Computed values

formula & system & method & remark & polar displacement parallel to a averaged over titanium sites [Å] & mean polar off-centring of titanium along the b axis [Å] & mean Ti polar displacement along the c axis [Å] \\
\hline
rutile TiO$_{2}$ with 4 Sb_Ti + 1 V_Ti per 12 f.u. & lowest arrangement found, stress-free, space group Pmm2, the ideal rutile cell's axes a ≤ b & DFT (LDA) & not checked against measurements; the rutile cell can't hold a distortion that may lower it; undoped rutile TiO2 comes out much too soft; includes local shifts around the defects & 0.000 & 0.000 & 0.041 \\
Sr$_{5}$Ti$_{4}$O$_{13}$:Zr (Ruddlesden-Popper structure, 2 Zr in place of Ti per 2 f.u.) & lowest arrangement found, stress-free, space group Cc, the ideal Ruddlesden-Popper cell's axes a ≤ b & DFT-PBEsol & not checked against measurements; includes local shifts around the defects & 0.027 & 0.027 & 0.009 \\
SrTiO$_{3}$-based perovskite alloy with 1 Ba on the Sr sublattice and 1 Hf on the Ti sublattice per 8 formula units & one quasi-random cell, stress-free, space group R3, pseudocubic axes a ≤ b ≤ c & DFT (LDA) & not checked against measurements; omits the quantum motion that keeps real SrTiO3 non-polar; includes local shifts around the defects & 0.056 & 0.056 & 0.056 \\
Pb-doped CaTiO$_{3}$ perovskite (1 Pb replacing Ca per 8 f.u.) & stress-free, space group Pm, pseudocubic axes a ≤ b ≤ c & DFT (LDA) & not checked against measurements; the perovskite cell's tilts and polarity may come from its cation order; includes local shifts around the defects & 0.000 & 0.018 & 0.031 \\
CaTiO$_{3}$-based perovskite alloy with 4 La on the Ca sublattice and 4 Sc on the Ti sublattice per 8 formula units & space group P1, single quasi-random configuration, relaxed stress-free cell, referred to pseudocubic axes a ≤ b ≤ c & r2SCAN+rVV10 & not checked against measurements; the perovskite cell's tilts and polarity may come from its cation order; includes local shifts around the defects & 0.031 & 0.017 & 0.044 \\
perovskite BaTiO3 with 2 N for O and 1 O vacancy in 8 formula units & lowest arrangement found, stress-free, space group P1, pseudocubic axes a ≤ b ≤ c & DFT (LDA) & not checked against measurements; includes local shifts around the defects & 0.004 & 0.078 & 0.074 \\
BaTiO$_{3}$-based perovskite alloy with 1 Bi on the Ba sublattice and 1 Sc on the Ti sublattice per 8 formula units & one quasirandom cell at its zero-stress lattice parameters, R3m space group, pseudocubic axes ordered a ≤ b ≤ c & r2SCAN+rVV10 & not checked against measurements; includes local shifts around the defects & 0.112 & 0.112 & 0.112 \\
Ba-doped SrTiO$_{3}$ perovskite (4 Ba replacing Sr per 8 f.u.) & one quasi-random cell, (110) film at 0% biaxial strain, space group Cc, pseudocubic axes a ≤ b & r2SCAN+rVV10 & not checked against measurements; for one orientation of the dopants; omits the quantum motion that keeps real SrTiO3 non-polar; includes local shifts around the defects & 0.076 & 0.076 & 0.076 \\
K-doped perovskite CaTiO$_{3}$ with 1 V_O (2 K_Ca per 8 f.u.) & most stable configuration found, stress-free, Pm symmetry, pseudocubic setting (a ≤ b ≤ c) & r2SCAN+rVV10 & not checked against measurements; the perovskite cell's tilts and polarity may come from its cation order; includes local shifts around the defects & 0.000 & 0.017 & 0.065 \\